{"compound": "rutile O2Sn", "space_group": "P4_2/mnm, No. 136", "system": "aluminum–aluminum defect pair (Al(Sn)–Al(Sn)), charge -1, spin 1/2, about Cs symmetry, nucleus: Sn with 6 O at 2.05 to 2.11 Å, 3.55 Å from the atom with the most spin", "method": "r2SCAN on HSE06 geometries", "remark": "the isotropic part lacks core polarization", "isotropic ¹¹⁹Sn hyperfine coupling constant A_iso [MHz]": 24.0, "anisotropic part (A∥ − a)/2 of the ¹¹⁹Sn hyperfine interaction [MHz]": -0.51}